Computed values

We ran HSE06 on a nearest-neighbor Sn_Ga–v_Zn pair in monoclinic IGZO (No. 10) (cation-ordered cell, minimum-energy defect configuration for every charge state) (remark: not checked against measurements) and found that its change in formation energy at a hydrostatic volume change of -1.5% (charge -1, Fermi level at the valence band top) is 100 meV, its change in formation energy at a hydrostatic volume change of +1.5% (charge -1, Fermi level at the valence band top) is -118 meV, its change in formation energy at -2% biaxial strain in the (001) plane (charge -1, Fermi level at the valence band top) is 266 meV, its change in formation energy at +2% biaxial strain in the (001) plane (charge -1, Fermi level at the valence band top) is -279 meV, its change in formation energy at -1% strain under uniaxial stress along [100] (charge -1, Fermi level at the valence band top) is 44 meV and its change in formation energy at +1% strain under uniaxial stress along [100] (charge -1, Fermi level at the valence band top) is -47 meV.

When a v_Ni center in MnP-type nickel monosilicide (No. 62) is calculated with PBEsol (remark: not checked against measurements), the change in formation energy at a hydrostatic volume change of -1.5% is -81 meV, the change in formation energy at a hydrostatic volume change of +1.5% is 71 meV, the change in formation energy at -2% biaxial strain in the (001) plane is -183 meV, the change in formation energy at +2% biaxial strain in the (001) plane is 73 meV, the change in formation energy at -1% strain under uniaxial stress along [100] is -4 meV and the change in formation energy at +1% strain under uniaxial stress along [100] is 1 meV.

When a nearest-neighbor As_Si–O_C pair in 4H-silicon carbide (No. 186) (most stable configuration of each charge state) is calculated with HSE06 (remark: not checked against measurements), the change in formation energy at a hydrostatic volume change of -1.5% (charge +2, Fermi level at the valence band top) is 71 meV, the change in formation energy at a hydrostatic volume change of +1.5% (charge +2, Fermi level at the valence band top) is -69 meV, the change in formation energy at -2% biaxial strain in the (001) plane (charge +2, Fermi level at the valence band top) is 413 meV, the change in formation energy at +2% biaxial strain in the (001) plane (charge +2, Fermi level at the valence band top) is -104 meV, the change in formation energy at -1% strain under uniaxial stress along [100] in the most favourable orientation (charge +2, Fermi level at the valence band top) is 110 meV and the change in formation energy at +1% strain under uniaxial stress along [100] in the most favourable orientation (charge +2, Fermi level at the valence band top) is -24 meV.

When B on Si's site next to a vacancy of Si in diamond cubic Si (Fd-3m) (in its lowest form at each charge) is calculated with HSE06, the change in formation energy at a hydrostatic volume change of -1.5% (charge 0) is -224 meV, the change in formation energy at a hydrostatic volume change of +1.5% (charge 0) is 192 meV, the change in formation energy at -2% biaxial strain in the (001) plane in the most favourable orientation (charge 0) is -640 meV, the change in formation energy at +2% biaxial strain in the (001) plane in the most favourable orientation (charge 0) is 187 meV, the change in formation energy at -1% strain under uniaxial stress along [110] in the most favourable orientation (charge 0) is -240 meV and the change in formation energy at +1% strain under uniaxial stress along [110] in the most favourable orientation (charge 0) is 11 meV.

When a Ti_Hf center in orthorhombic hafnium oxide (No. 29) (most stable configuration of each charge state) is calculated with HSE06 (remark: the supercell may bias an open shell's anisotropy; not checked against measurements), the change in formation energy at a hydrostatic volume change of -1.5% (charge -1, Fermi level at the valence band top) is -24 meV, the change in formation energy at a hydrostatic volume change of +1.5% (charge -1, Fermi level at the valence band top) is 21 meV, the change in formation energy at -2% biaxial strain in the (001) plane (charge -1, Fermi level at the valence band top) is -117 meV, the change in formation energy at +2% biaxial strain in the (001) plane (charge -1, Fermi level at the valence band top) is 46 meV, the change in formation energy at -1% strain under uniaxial stress along [100] (charge -1, Fermi level at the valence band top) is -27 meV and the change in formation energy at +1% strain under uniaxial stress along [100] (charge -1, Fermi level at the valence band top) is 20 meV.

We ran HSE06 on a nearest-neighbor v_O–v_O pair in monoclinic HZO (No. 7) (ordered phase of the alloy, minimum-energy defect configuration at each q) (remark: not checked against measurements) and found that its change in formation energy at a hydrostatic volume change of -1.5% (charge 0) is -86 meV, its change in formation energy at a hydrostatic volume change of +1.5% (charge 0) is 71 meV, its change in formation energy at -2% biaxial strain in the (001) plane (charge 0) is -94 meV, its change in formation energy at +2% biaxial strain in the (001) plane (charge 0) is 2 meV, its change in formation energy at -1% strain under uniaxial stress along [100] (charge 0) is -17 meV and its change in formation energy at +1% strain under uniaxial stress along [100] (charge 0) is 10 meV.

When a N_O center in c-indium oxide (most stable configuration of each charge state) is calculated with HSE06 (remark: the supercell may bias an open shell's anisotropy; not checked against measurements), the change in formation energy at a hydrostatic volume change of -1.5% (charge 0) is 41 meV, the change in formation energy at a hydrostatic volume change of +1.5% (charge 0) is -40 meV, the change in formation energy at -2% biaxial strain in the (001) plane in the most favourable orientation (charge 0) is -8 meV, the change in formation energy at +2% biaxial strain in the (001) plane in the most favourable orientation (charge 0) is -103 meV, the change in formation energy at -1% strain under uniaxial stress along [110] in the most favourable orientation (charge 0) is -2 meV and the change in formation energy at +1% strain under uniaxial stress along [110] in the most favourable orientation (charge 0) is -33 meV.

When a nearest-neighbor Cu_Ga–O_As pair in zinc blende gallium arsenide (No. 216) (most stable configuration of each charge state) is calculated with HSE06, the change in formation energy at a hydrostatic volume change of -1.5% (charge -1, Fermi level at the valence band top) is -142 meV, the change in formation energy at a hydrostatic volume change of +1.5% (charge -1, Fermi level at the valence band top) is 130 meV, the change in formation energy at -2% biaxial strain in the (001) plane in the most favourable orientation (charge -1, Fermi level at the valence band top) is -326 meV, the change in formation energy at +2% biaxial strain in the (001) plane in the most favourable orientation (charge -1, Fermi level at the valence band top) is 39 meV, the change in formation energy at -1% strain under uniaxial stress along [110] in the most favourable orientation (charge -1, Fermi level at the valence band top) is -139 meV and the change in formation energy at +1% strain under uniaxial stress along [110] in the most favourable orientation (charge -1, Fermi level at the valence band top) is -13 meV.